{"compound": "reaction (Cp)* → cyclo[CCHCHCHCH]* + H* on Si-terminated C49-TiSi2(021) (axes a < c < b)", "method": "r²SCAN+rVV10//rev-vdW-DF2", "remark": "the same calculation in rev-vdW-DF2 missed its lab check", "ETS − EIS, with the adsorbed reactant as initial state [eV]": 0.94}
{"compound": "the reaction MoH2Cp2* → MoHCp2* + H* on Mo(110) precovered with 1.1 (Cp) per nm²", "system": "1.75 nm² cell", "method": "rev-vdW-DF2", "remark": "this method missed its lab check on clean surfaces' barriers; it may split as it lands; the barrier may be far too high, as the path may not begin at the reactant's lowest pose; only an estimate, as no saddle converged", "ETS − EIS, with the adsorbed reactant as initial state [eV]": 0.36}
{"compound": "the reaction CH3N(CH2)CH2CH2N(CH3)CH3* → CH3N(CH)CH2CH2N(CH3)CH3* + H* on Al/Ni-terminated NiAl(110)", "method": "r²SCAN+rVV10//rev-vdW-DF2", "remark": "the same calculation in rev-vdW-DF2 missed its lab check", "ETS − EIS, with the adsorbed reactant as initial state [eV]": 0.67}
{"compound": "CH3CHCH2(ads) → CH3CHCH(ads) + H(ads) on ε-TaN(10-11) (N termination)", "method": "r²SCAN+rVV10//rev-vdW-DF2", "remark": "the same calculation in rev-vdW-DF2 missed its lab check", "ETS − EIS, with the adsorbed reactant as initial state [eV]": 0.86, "apparent activation barrier, referenced to the gas-phase reactant [eV]": -1.52}
{"compound": "RuO4* → RuO3* + O* on Ru(0001)", "method": "rev-vdW-DF2", "remark": "this method missed its lab check; it probably has a faster way to split; the saddle is mainly another motion than the bond's breaking; further bonds break past the saddle", "ETS − EIS, with the adsorbed reactant as initial state [eV]": 0.13, "apparent activation barrier, referenced to the gas-phase reactant [eV]": -4.57}
{"compound": "reaction Cu(cyclo[CH2CH2CHCHCH2CHCHCH])* → Cu* + cyclo[CH2CH2CHCHCH2CHCHCH]* on Al-terminated θ-CuAl2(001)", "method": "RPBE//rev-vdW-DF2", "remark": "the saddle has no imaginary mode on a rigid slab; the surface itself rearranges", "ETS − EIS, with the adsorbed reactant as initial state [eV]": 0.49}
{"compound": "the reaction Al(CH3)Br2* → Al(CH3)Br* + Br* on Al/Sc-terminated Al3Sc(111)", "method": "r²SCAN+rVV10//rev-vdW-DF2", "remark": "the same calculation in rev-vdW-DF2 missed its lab check", "ETS − EIS, with the adsorbed reactant as initial state [eV]": 0.12, "apparent activation barrier, referenced to the gas-phase reactant [eV]": -1.85}
{"compound": "the reaction CH3N* → CH2N* + H* on Rh(111)", "method": "rev-vdW-DF2", "remark": "this method missed its lab check", "ETS − EIS, with the adsorbed reactant as initial state [eV]": 0.91}
{"compound": "elementary step Pt(CH2)(CH3)(CO)2* → Pt(CH3)(CO)2* + CH2* on Si-terminated PtSi(011) (b < a < c setting)", "method": "RPBE//rev-vdW-DF2", "ETS − EIS, with the adsorbed reactant as initial state [eV]": 0.45}
{"compound": "the reaction CF2C(O)CC(CF3)O* → CF3C(O)CCO* + CF2* on Ir(211)", "method": "RPBE//rev-vdW-DF2", "ETS − EIS, with the adsorbed reactant as initial state [eV]": 0.50}
{"compound": "the reaction CH3NH2* → CH3NH* + H* on Si-terminated HfSi(210) (axes b < c < a)", "method": "r²SCAN+rVV10//rev-vdW-DF2", "remark": "the same calculation in rev-vdW-DF2 missed its lab check", "ETS − EIS, with the adsorbed reactant as initial state [eV]": 1.22, "apparent activation barrier, referenced to the gas-phase reactant [eV]": -0.39}
{"compound": "the reaction MoO(NH)Cl3* → MoO(NH)Cl2* + Cl* on Mo/N-terminated β-Mo2N(001)", "method": "RPBE//rev-vdW-DF2", "ETS − EIS, with the adsorbed reactant as initial state [eV]": 0.06}
{"compound": "elementary step SiClCH3* + * → CH3* + SiCl* on Si-terminated CoSi2(111)", "method": "optB88-vdW//rev-vdW-DF2", "remark": "the same calculation in rev-vdW-DF2 missed its lab check", "ETS − EIS, with the adsorbed reactant as initial state [eV]": 1.41}
{"compound": "CCN* → C2* + N* on the Si-terminated tetragonal MoSi2(112) surface", "method": "RPBE//rev-vdW-DF2", "remark": "a much lower path may exist", "ETS − EIS, with the adsorbed reactant as initial state [eV]": 2.09}
{"compound": "the reaction Nb(CH3O)5* → Nb(CH3O)4* + CH3O* on Si-terminated NbSi2(10-12)", "method": "rev-vdW-DF2", "remark": "this method missed its lab check; the saddle has no imaginary mode on a rigid slab", "ETS − EIS, with the adsorbed reactant as initial state [eV]": 0.12, "apparent activation barrier, referenced to the gas-phase reactant [eV]": -2.39}
{"compound": "CH2NH* → CHNH* + H* on W(110)", "method": "RPBE//rev-vdW-DF2", "ETS − EIS, with the adsorbed reactant as initial state [eV]": 0.32, "apparent activation barrier, referenced to the gas-phase reactant [eV]": -1.63}